First-principles data

| Compound | Space group | System | Theory | Remark | Result |
|---|---|---|---|---|---|
| hexagonal BaAgAs(11-20) surface | #194 | t_film = 9.1 Å | r²SCAN | - | ionisation energy 3.43 eV |
| orthorhombic TiPdSi2(100) surface | #31 | t_film = 5.9 Å | LDA | - | work function Φ 4.78 eV |
| monoclinic Ta3NbN4O4 | #8 | C-for-N substitution (C_{N}) (next to 1 Nb and 1 Ta), dopant: C, 25% | r²SCAN | - | a 13.23 Å; unit-cell edge length b 3.868 Å; lattice constant c 6.774 Å; average of the 2 shortest interatomic distances from the doping site 2.004 Å; ΔV_atom/V_atom 1.911 % |
| CuPt-ordered GaAlAs2(11-20) surface | - | t_film = 6.1 Å | PBE+D3(BJ) | - | ionisation energy 5.17 eV |
| MgZnSe2 | R3m | - | PBEsol | - | a 4.084 Å; lattice constant c 20.13 Å |
| epsilon-InSe | - | two-dimensional (2D) nanosheet, 1L | PBE+D3(BJ) | - | cleavage energy E_cl 0.31 J m⁻² |
| LiFeVO4 | Cmcm | - | PBEsol | - | formation energy -2.00 eV atom⁻¹ |
| monoclinic AlNO4(100) surface | #4 | t_film = 11.6 Å | PBEsol | - | E_vac − E_CBM 4.90 eV |
| tetragonal Pb2HfTiO6 | #107 | In-for-Pb substitution (In_{Pb}), 1 out of 8 | r²SCAN | - | total spin magnetic moment of the cell 1 Bohr magnetons |
| Sn4Mg3CdO8 | - | sheet | r²SCAN | doubtful | E_vac − E_CBM 3.54 eV |
| tetragonal FeNi2(001) surface | #139 | t_film = 10.6 Å | PBE | - | mean density of states in a window of roughly ±0.2 eV centred on E_F 0.910 states/eV per atom; spin polarization near E_F -61.61 %; max. atomic spin moment m_s 2.656 Bohr magnetons |
| MgSiN2 | P3m1 | (11-20) surface, 6.2 Å film | SevenNet-0+D3(BJ) (machine-learned potential) | - | surface energy σ 1.42 J m⁻² |